{"formula": "Ba2ZnAl4Si3", "sg": "#115", "xc": "r2SCAN", "K_0 [GPa]": 60}
{"formula": "CuCNH2S2", "sg": "#19", "xc": "r2SCAN", "K_0 [GPa]": 31}
{"formula": "beryllium diphosphide (BeP2)", "sg": "#14", "xc": "r2SCAN", "K_0 [GPa]": 87}
{"formula": "Bi12FeO20", "sg": "#23", "xc": "r2SCAN+U", "K_0 [GPa]": 60}
{"formula": "Li8Pr7Ge10", "sg": "Cmmm", "xc": "r2SCAN", "K_0 [GPa]": 63}
{"formula": "Hf6CoSb2", "sg": "#189", "xc": "r2SCAN", "K_0 [GPa]": 134}
{"formula": "Cu2MoTe4", "sg": "#121", "xc": "r2SCAN+rVV10", "K_0 [GPa]": 27}
{"formula": "Mg2Au2Zn", "sg": "#71", "xc": "r2SCAN", "K_0 [GPa]": 86}
{"formula": "Cs3CdH5", "sg": "I4/mcm", "xc": "r2SCAN", "K_0 [GPa]": 13}
{"formula": "BaSr3Zr4Se12", "sg": "#6", "xc": "r2SCAN+rVV10", "K_0 [GPa]": 52}
{"formula": "Hf2GeAs3", "sg": "#115", "xc": "r2SCAN", "K_0 [GPa]": 121}
{"formula": "Sr2Cu3Ga4Al", "sg": "#115", "xc": "r2SCAN", "K_0 [GPa]": 70}